Computed values

DFT-HSE06 gives a neutral Zn-on-Sc antisite (4-fold site) in Sc2ZnO4 (space group R3m) (28-atom cell) a calculated widest DOS gap near the Fermi level E_F of 4.417 eV, a calculated highest occupied to lowest unoccupied eigenvalue gap of 0.000 eV, a net spin magnetic moment per cell of 1 μB and a largest local magnetic moment (spin contribution) of 0.166 μB.
r2SCAN+D3(BJ) gives PtS2O8 (space group C2/m, #12) a calculated widest DOS gap near the Fermi level E_F of 2.257 eV and a calculated highest occupied to lowest unoccupied eigenvalue gap of 2.257 eV.
mTASK gives In8Te4Se3S (space group Pm, #6) a calculated widest DOS gap near the Fermi level E_F of 1.437 eV and a calculated highest occupied to lowest unoccupied eigenvalue gap of 1.437 eV.
DFT-HSE06 predicts that a Te substitutional on B (Te_B) in Ga3BAs4 (space group P1, #1) (1 in 4) has a calculated widest DOS gap near the Fermi level E_F of 0.571 eV, a calculated highest occupied to lowest unoccupied eigenvalue gap of 0.571 eV, a net spin magnetic moment per cell of 1 μB and a largest local magnetic moment (spin contribution) of 0.243 μB.